MgZn₂S₃ (P3m1, No. 156), external pressure of 1 GPa | HSE06+BSE | n_BSE(589 nm): 2.470
CaIn2TiO6 (R3) | G0W0+BSE | n_BSE(589 nm): 2.219
ordered Ge₀.₅Si₀.₅O₂ (Cmmm, No. 65) | HSE06+BSE | n_BSE(589 nm): 1.857
ordered Ga₀.₂₅Al₀.₇₅N (P3m1, No. 156), external pressure of 20 GPa | HSE06+BSE | n_BSE(589 nm): 2.200
ordered Mg₀.₇₅Zn₀.₂₅O (Pm3̄m, No. 221), external pressure of 10 GPa | HSE06+BSE | n_BSE(589 nm): 1.841
orthorhombic ZnGeN2 (Pna21), +1.5% biaxial strain in the (001) plane | HSE06+BSE | n_BSE(589 nm): 2.483 [experiment: ZnGeN2 (Pna21): refractive index = 2.46 (film, at 632.8 nm, along c, ellipsometry)]
MgBe₂Te₃ (Cc, No. 9) | HSE06+BSE | n_BSE(589 nm): 2.913
c-boron phosphide, ε_[110] = -2%, uniaxial | HSE06+BSE | n_BSE(589 nm): 3.220 [experiment: unstrained BP (F-43m): refractive index = 3 (at 632.8 nm, 298 K, Brewster angle)]
BaMgS₂ (Cmcm, No. 63) | G0W0+BSE | n_BSE(589 nm): 2.258
MgGaAlSeSTe₂ (P1, No. 1), +1.5% biaxial (010) strain at constant perpendicular cell length | G0W0+BSE | n_BSE(589 nm): 2.708
ordered Mg₀.₅Zn₀.₅O (R3̄m, No. 166), strained +1.8% in shear between [0001] and [112̄0] | HSE06+BSE | n_BSE(589 nm): 2.023
gallia (Ga₂O₃) (R3̄, No. 148) | HSE06+BSE | n_BSE(589 nm): 2.016 [experiment: Ga2O3 (C2/m): refractive index = 1.93]